Simulation summary

SrTa2V2O11 (Cm), Nb substituting for Ta (site 2 of 2), 1 in 4 by HSE06 hybrid DFT -> computed largest energy gap near the Fermi level 4.043 eV, computed HOMO-LUMO gap 4.043 eV
cubic tribarium silicate (P-43m, #215), neutral V(O) (10-fold site), calculated in a cell of 36 atoms by HSE06 hybrid DFT -> computed largest energy gap near the Fermi level 3.713 eV, computed HOMO-LUMO gap 0.363 eV